Computed values

## Cu1 In3 La4 in Pmm2, #25, -0.5% axial strain in the [010] direction
r²SCAN results
density of states within about 0.2 eV of the Fermi energy: 0.850 states/eV per atom
E_strain: 0.112 meV atom⁻¹
uniaxial stress (+ tensile, − compressive): -0.184 GPa